OH-terminated amorphous HfO2 (6.7 OH nm⁻²), reaction O-H* + Hf(NMe2)4 → O-Hf(NMe2)3* + HNMe2 (Hf(NMe2)4 = tetrakis(dimethylamido)hafnium) at a full inhibitor layer of HCOOH (bound by HCOOH + OH* → CHO2* + H2O; 6.7 per nm²), less one molecule per cell,, 10 Pa gas pressure, 1.19 nm² cell | transition-state theory on ωB97M-V//r2SCAN+rVV10 (remark: not checked against measurements; a lower path may exist; an unconfirmed saddle; one patch of a glass that a learned potential made; other bonds change too; the inhibitors move aside, over an unknown barrier; with estimated vibrations) | log10 of the site-normalised net rate (s⁻¹) at 150 °C, parallel reactions not considered 4.1 | log10 of the site-normalised net rate (s⁻¹) at 250 °C, parallel reactions not considered 3.7 | log10 of the site-normalised net rate (s⁻¹) at 350 °C, parallel reactions not considered 2.2
OH-terminated disordered RuO2 layer on Ru(0001) at 3.8 OH/nm², modelling native ruthenium oxide, reaction O-H* + HfCpCl3 → O-Hf(C5H5)Cl2* + HCl (HfCpCl3 = trichloro(cyclopentadienyl)hafnium), 10 Pa gas pressure, 1.57 nm² cell | transition-state theory on optB88-vdW//r2SCAN+rVV10 (remark: r2SCAN+rVV10 missed its lab check on sticking probabilities; a higher saddle may lie on the way; a structure isn't fully relaxed; includes a change of the surface's moments; its electronic state is in doubt; one patch of a glass that a learned potential made; other bonds change too; with estimated vibrations) | log10 of the site-normalised net rate (s⁻¹) at 150 °C, parallel reactions not considered -2.4 | log10 of the site-normalised net rate (s⁻¹) at 250 °C, parallel reactions not considered 0.6 | log10 of the site-normalised net rate (s⁻¹) at 350 °C, parallel reactions not considered 2.0 | log10 of the site-normalised net rate (s⁻¹) at 450 °C, parallel reactions not considered 1.6